CH3CHCH2 adsorbed on Ru(10-15) / rev-vdW-DF2 / smallest bond length between C of the adsorbate and Ru of the surface: 2.14 Å / max. C-H bond length (adsorbate): 1.13 Å / longest C–C bond in the adsorbed species: 1.51 Å